First-principles data

compound & symmetry & system & method & remark & result \\
\hline
amorphous GaZnO_x (Ga/Zn = 1/5) & - & O atom (bonded to 4 Zn at 1.91 to 2.02 Å) (the lower in coupling of 2 such), quenched sample no. 2, free of defects & r2SCAN & such values missed their lab check; a learned potential made the glass & ¹⁷O NMR quadrupolar coupling parameter C_Q -1.89 MHz; η (EFG) 0.73 \\
In/Nb co-substituted ZrO2 (monoclinic, P21/c) with cation fractions of 6.25% and 6.25%, respectively & - & zero external stress, random alloy modelled by one Zr28In2Nb2O64 SQS & r2SCAN & not checked against measurements & pseudocubic short-axis length 5.145 Å; second-longest pseudocubic lattice parameter 5.216 Å; largest pseudocubic lattice parameter 5.328 Å \\
Ru in the symmetric tilt Σ3(112)/[1-10] GB of fcc Rh & - & 0.71 nm² per solute atom & r2SCAN & this method missed its lab check & E_seg at the most favorable segregation site, relative to a substitutional site in bulk Rh (negative if bound) -0.02 eV \\
a-InGaZnO4 at a low density of 5.53 g/cm³ & - & O atom (of a hydroxyl; neighbours Ga at 1.93 Å (which has 4 O), In at 2.22 Å (5 O); H at 0.974 Å; 0.97 Å from the defect) at interstitial H (charge -1; as a hydroxyl; nearest metals In at 2.6 Å, Ga at 2.6 Å, Ga at 3.1 Å, In at 3.3 Å and Ga at 3.4 Å) & HSE06 on r2SCAN geometries & such values missed their lab check; a learned potential made the glass; metals trap two of the electrons, and in HSE06 such forms are almost never as stable as charge +1; the sign means little, as η is near 1 & ¹⁷O NMR quadrupolar coupling parameter C_Q 7.02 MHz; η (EFG) 0.81 \\
amorphous Al2O3 with 7.2×10¹⁴ OH/cm² & - & bis(ethylbenzene)molybdenum adsorbed on a full inhibitor layer of bis(dimethylamino)dimethylsilane (bound by SiMe2(NMe2)2 + H* → SiC4H12N* + C2H7N; 1.8 per nm²), 1.11 nm² supercell & rev-vdW-DF2//r2SCAN+rVV10 & not checked against measurements; crowded by its periodic images; one patch of a glass that a learned potential made; the slab has a lower form & E_ads of the molecule (negative = bound) -0.74 eV \\
the reaction Si2H6* → SiH3SiH2* + H* on Si-terminated tetragonal MoSi2(112) precovered with 19.4 Mo per nm² & - & 1.24 nm² cell & optB88-vdW//rev-vdW-DF2 & the same calculation in rev-vdW-DF2 missed its lab check on clean surfaces' barriers; the surface itself rearranges; the layer rearranges into a lower form than its reference; only an estimate, as no saddle converged & TS energy vs. gas-phase reactant -3.15 eV \\
SiH3CH3* → CH3* + SiH3* on the Sc/Si-terminated ScSi(010) surface (lattice parameters c < a < b) & - & - & rev-vdW-DF2 & not checked against measurements; the program warned about an electronic state & ΔE_rxn (species adsorbed separately) 0.02 eV \\
Ta4N5 & I4/m & cobalt interstitial migration & r2SCAN & - & Bader charge on Co at the saddle point 0.60 e; Co magnetic moment at the saddle point 1.37 Bohr magnetons; saddle-point relaxation volume 12.5 Å3; shortest Co-N interatomic distance at the saddle point 1.94 Å; shortest Co-Ta interatomic distance at the saddle point 2.50 Å \\
zincblende InP & F-43m & gadolinium atom occupying an indium lattice site, uncharged & PBEsol (partly with r2SCAN force constants) + T-matrix and Boltzmann transport & the same calculation in r2SCAN missed its lab check & lattice heat conductivity for 1 × 10¹⁷ defects per cubic centimetre at 300 K 50.6 W m-1 K-1; lattice thermal conductivity κL (300 K, 1e18 defects/cm³) 47.1 W m-1 K-1; 300 K lattice thermal conductivity at a defect density of 1E19 cm-3 34.4 W m-1 K-1; κ_latt(300 K) at a defect concentration of 1×10²⁰ cm⁻³ 19.2 W m-1 K-1; phonon heat conductivity for 1 × 10²¹ defects per cubic centimeter at 300 K 8.60 W m-1 K-1 \\
amorphous SiO2 with 4.1 OH per nm² & - & reaction O-H* + WCl5 → O-WCl4* + HCl, 1.45 nm² cell & rev-vdW-DF2//r2SCAN+rVV10 & r2SCAN+rVV10 missed its lab check on barriers; a lower path may exist; one patch of a glass that a learned potential made; the saddle may be that of another motion; the slab has a lower form & activation energy Ea referenced to the adsorbed state 0.63 eV; transition-state level, with the zero of energy at the separated reactants -0.36 eV \\
W & Pm-3n & oxygen interstitial defect, ground-state site, O–W coordination number 5, oxygen uptake from H2O with H2 evolution & r2SCAN & this method missed its lab check on heats of solution & dissolution energy neglecting zero-point vibrations 2.13 eV; zero-point-corrected energy of solution ΔE_sol 1.93 eV \\
amorphous HfO2 with 6.7 OH per nm² & - & reaction O-H* + Hf(OtBu)4 → O-Hf(OtBu)3* + tBuOH (Hf(OtBu)4 = tetrakis(tert-butoxo)hafnium) at a full inhibitor layer of (dimethylamino)trimethylsilane (bound by SiMe3(NMe2) + H* → SiC3H9* + C2H7N; 2.5 per nm²), less one molecule per cell,, 1.19 nm² cell & ωB97M-V//r2SCAN+rVV10 & not checked against measurements; crowded by its periodic images; one patch of a glass that a learned potential made & activation energy Ea referenced to the adsorbed state 1.54 eV \\
interstitial La in 42% H a-SiC:H & - & charge 0 e, most stable site in each amorphous cell, cell-averaged & r2SCAN & not checked against measurements; the glass is a bond-switching model; charge or spin leaves the guest in some cells; the glass settled further in some cells & formation energy with μ_La = E(bulk La) 0.71 eV; solution energy relative to a free La atom -3.22 eV \\
gas-phase EI fragmentation pathway GeF2Cl + e⁻ → GeF2 + Cl⁺ + 2e⁻ & - & - & PBE0-D3(BJ)//ωB97X-D3(BJ) & not checked against measurements & Eth (thermochemical, 0 K) 14.71 eV \\
bilayer of WSSe (S-W-Se from the bottom) on MoSSe (S-Mo-Se from the bottom) with its upper layer shifted 5/6 of the cell's long diagonal from AbA AbA stacking & - & sites lettered from the bottom, anions in capitals, strained to a common lattice, AbA BcB is at 1/3 & r2SCAN+rVV10 & not checked against measurements & E − E(AbA BcB) 45.16 meV per unit cell; interlayer gap Δz between the interfacial atomic planes 3.544 Å; ΔV (top vacuum − bottom vacuum) 1426.4 mV \\
amorphous In-Ga oxide (In:Ga = 1:2) & - & Ga atom (bonded to 6 O at 1.88 to 2.32 Å), defect-free, quenched sample 2 & r2SCAN & such values missed their lab check; a learned potential made the glass & ⁷¹Ga quadrupole coupling constant (C_Q) 26.2 MHz; η (EFG) 0.77 \\